crystal & symmetry & functional & result \\
\hline
FeNiCu & Imm2 & r²SCAN & nearest neighbours (Fe–Cu) 2.49 Å; nearest neighbours (Fe–Ni) 2.50 Å \\
SbP2O7 & P21 & r²SCAN & nearest neighbours (P–O) 1.52 Å; nearest neighbours (Sb–O) 2.09 Å \\